Computed values

Within HSEsol, a (100)-cut slab of Ca-Pd-Au-Ga compound CaPdAuGa2 (about 8 Å thick (on the ordered crystal's own axes)) is found to have a calculated band-gap energy of 0.0 eV. Within PBEsol, S replacing Te (S_Te) (site 3 of 4) in Zn2SeTe [P3m1, no. 156] (1 in 12) is found to have a ΔE_sub of -0.8 eV. Sn replacing Ga (Sn_Ga) in silver cadmium gallium telluride (AgCd2GaTe4) [I-42m, no. 121] (1 in 4) was studied in SevenNet-l3i5 (machine-learned potential), where its ΔE_sub equals 0.6 eV. Within r2SCAN, Ti3RhCo8 [P2/m] (remark: doubtful) is found to have a bulk modulus B0 of 198 GPa. A neutral Ta vacancy (V_Ta) in tantalum ruthenium silicide (Ta2RuSi2) [C2/m, no. 12] (30-atom cell, from the pure elements) was studied in optB86b-vdW (remark: doubtful: it includes the strain energy of another functional's geometry), where its E_f equals 2.6 eV. A neutral Hf vacancy (site 1 of 2) in Hf3TaFe4 [P4/mmm] (32-atom cell) was studied in PBEsol, where its electronic density of states near the Fermi level (within about 0.4 eV) equals 0.636 states/eV per atom, its near-EF spin polarization equals 15.43 %, its net spin magnetisation per cell equals 1.494 Bohr magnetons and its largest on-site spin moment equals 0.351 Bohr magnetons. cubic perovskite BaFeO3 was studied in r2SCAN, where its calculated band-gap energy equals 0.0 eV. Li replacing Mg (Li_Mg) in magnesium lanthanum nickel phosphide (MgLaNi2P2) [P-3m1, no. 164] (1 in 4) was studied in optPBE-vdW (remark: doubtful: it includes the strain energy of another functional's geometry), where its ΔE_sub equals -0.1 eV. Within HSE06, a (010)-oriented RbCl2F surface [Cm, no. 8] (11.5 Å film) is found to have a calculated smallest direct gap of 4.375 eV. Within r2SCAN, VSn2PtS7Te [Cm, no. 8] is found to have an atomic volume of 23 Å³/atom. A neutral Y vacancy (V_Y) (site 1 of 2) in Y2H2ClI3 [P3m1, no. 156] (32-atom cell, from the pure elements) was studied in LDA (remark: doubtful: it includes the strain energy of another functional's geometry), where its E_f equals 8.9 eV. Within LDA, beta-OsP4 (remark: doubtful: it includes the strain energy of another functional's geometry) is found to have a formation enthalpy of -0.5 eV atom⁻¹. A neutral Hf vacancy (V_Hf) in barium hafnium manganese oxide (Ba3Hf2MnO9) [P-3m1, no. 164] (30-atom cell, from the pure elements) was studied in BEEF-vdW (remark: doubtful: it includes the strain energy of another functional's geometry), where its E_f equals 14.3 eV. Within r2SCAN, Sc replacing Co (Sc_Co) in inverse Heusler Fe2CoGe (1 in 8) is found to have a cell parameter a of 5.755 angstrom, an average bond length at the dopant site (8 nearest neighbors) of 2.610 angstrom and a volumetric strain based on volume per atom of 3.505 %. In the lab, undoped CuGaS2 (chalcopyrite, I-42d) shows a band gap of 2.4 eV (direct). Na replacing Cu (Na_Cu) in chalcopyrite CuGaS2 [I-42d, no. 122] (1 in 10) was studied in r2SCAN+D3(BJ)-ATM, where its calculated largest energy gap near the Fermi level equals 1.348 eV and its calculated E_gap (HOMO-LUMO) equals 1.348 eV. Cs2TlTiCl6 [R-3] was studied in r2SCAN50 (remark: doubtful), where its calculated largest energy gap near the Fermi level equals 6.771 eV. A neutral F vacancy (V_F) in Ba2Fe2OSe2F2 [I4/mmm, no. 139] (36-atom cell) was studied in PBEsol, where its electronic density of states near the Fermi level (within about 0.4 eV) equals 0.384 states/eV per atom, its near-EF spin polarization equals -54.98 %, its net spin magnetisation per cell equals 30.92 Bohr magnetons and its largest on-site spin moment equals 3.250 Bohr magnetons. a (001)-oriented thenardite-type Cd2SiO4 surface (8.9 Å film) was studied in PBEsol, where its EA equals 5.4 eV. The (001) surface of Ca2LaSbO6 [P21/c] (4.1 Å film) was studied in HSE06, where its average nearest-neighbour interatomic distance equals 2.068 angstrom, its distance between the top and bottom atomic planes of the slab equals 3.394 angstrom and its closest atom–atom distance equals 1.942 angstrom. Within r2SCAN, Co2AlSi [Fm-3m] is found to have an atomic volume of 11 Å³/atom. Within PET-OMAD-S (machine-learned potential), the (110) surface plane of Mg-Y-Sc-Al compound MgYScAl [F-43m, no. 216] (7.5 Å film) is found to have an E_surf of 1.1 J m⁻². A neutral Al-on-Ti antisite in TiAl2Cl8 [C2/c] (44-atom cell, from the pure elements) was studied in HSE06+D3(BJ) (remark: doubtful: it includes the strain energy of another functional's geometry), where its E_f equals 2.7 eV. A neutral Si vacancy (V_Si) in SrZn2GeSi [I4mm, no. 107] (25-atom cell, from the pure elements) was studied in r2SCAN, where its E_f equals 1.0 eV. Within vdW-DF, the Ag-In-Sn compound Ag12InSn3 [P4/mmm, no. 123] is found to have an electronic density of states near the Fermi level (within about 0.4 eV) of 0.323 states/eV per atom.